First-principles data

Task: estimate the RPBE on rescaled rev-vdW-DF2 geometries result for the Al/Ru-terminated RuAl(110) slab with N substituted for one of its top-layer Ru atoms (N moves off-site on relaxation) (remark: the same calculation in rev-vdW-DF2 missed its lab check on pure metals).
Answer: ΔE for host + NH3(g) → host with N in place of one Ru + 3/2 H2(g) + Ru(s) 1.49 eV and E_seg (vs. equivalent site 4.2 Å deep, negative when this site is preferred) -1.62 eV

Q: What does rev-vdW-DF2 give for the As_W defect 5.1 Å beneath the Si-terminated surface of tetragonal WSi2(112) (remark: this method missed its lab check on pure metals)?
A: The ΔE for host + AsH3(g) → host with As in place of one W + 3/2 H2(g) + W(s) is 3.35 eV.